Computed values

r²SCAN with semicore states predicts that an O atom (bonded to 1 In and 2 Ga at 1.89 to 2.22 Å) in amorphous InGaZnO4 of low density (4.75 g/cm³) (defect-free, quenched sample 4) (remark: such values missed their lab check; a learned potential made the glass) has a C_Q (e²qQ/h) of ¹⁷O of 4.80 MHz.